Computed values

## SnTiZr2S6Se2 [Cm]
HSE06+D3(BJ) results
remark: doubtful: the cell and its end members may not have kept one structure
energy relative to the composition-weighted average of ZrTiS3Se and ZrSnS3Se in their P3m1 forms: 28.43 meV per atom